{"formula": "ordered GaTe0.5Se0.5", "sg": "P3m1", "case": "P3m1 atomic arrangement with 0% mixed pairs", "xc": "PBE+D3(BJ)", "atomic volume [Å³/atom]": 27.1}